First-principles data

formula & space group & method & K$_0$ [GPa] \\
\hline
Rb$_4$Ag$_2$PAs & Amm2 & MACE-MPA-0 (machine-learned potential) & 20 \\
HfCo$_2$B$_2$ & I4/mmm & SevenNet-0 (machine-learned potential) & 268 \\
Hf5Si4 & P63/mcm & PBEsol & 150 \\
chalcopyrite AgAlSe2 & I-42d & PBEsol & 62 \\
CdZn$_4$Se$_2$Te$_3$ & R3m & PBEsol & 52 \\
Ga3AlB3N7 & R3m & PBEsol & 236 \\
V$_2$MoFe & Fm-3m & PET-OMat-S (machine-learned potential) & 205 \\
MgRuIrGe & F-43m & PBEsol & 210 \\
RbCuH2 & Fd-3m & r2SCAN & 41 \\
Mg4Se2IBr3 & Cm & PET-OMAD-S+D3(BJ) (machine-learned potential) & 34 \\
BaSr$_2$CaSb$_2$O & I4mm & r2SCAN & 37 \\
CdHg$_3$Se$_2$S$_2$ & Cmm2 & PET-MAD-S 1.6 (machine-learned potential) & 51 \\
Cs$_2$I$_3$Br & Cm & PBEsol & 8 \\
Os4Si3Ge & R3 & PBEsol & 226 \\
V$_2$RhC & P6$_3$/mmc & PBEsol & 263 \\
Ir$_6$Rh$_6$Ti$_3$Al & Fmm2 & PBEsol & 287 \\